When orthorhombic magnesium mercury zinc telluride Mg2HgZn2Te5 in Imm2 is calculated with r2SCAN+rVV10, the volume is 31.4 Å^3/atom. We ran DFT (r2SCAN) on tetragonal Hf5PtZn4 intermetallic in P4/mmm and found that its near-Fermi-level density of states (DOS, window half-width ≈ 0.4 eV) is 0.523 states/eV per atom. We ran SCAN+rVV10 on the (10-10) face of hexagonal Ca3ZnAl3Sn2 intermetallic in P-62m (6.3 Å film) (remark: doubtful: it includes the strain energy of another functional's geometry) and found that its γ_surf is 0.99 J m⁻². We ran DFT (PBEsol) on an orthorhombic Hg2SeTe(010) slab in Pmn2_1 (9.0 Å film) and found that its valence band maximum below the vacuum level is 5.03 eV. When rhombohedral La2PTe in R3m is calculated with PET-OMat-S (machine-learned potential), the volume is 30.8 Å^3/atom. When Cs2SeS2 in Cmc21 is calculated with MACE-MPA-0 (machine-learned potential), the formation energy per atom is -0.83 eV per atom. When a tetragonal AgBGeO4(100) slab in I-4 (4.9 Å film) is calculated with hybrid DFT (HSE06), the γ_surf is 0.40 J m⁻². We ran r2SCAN+D3(BJ)-ATM on a tetragonal yttrium zirconium nitride YZr4N4(001) slab in I4/m (9.1 Å film) and found that its calculated band gap is 0.00 eV.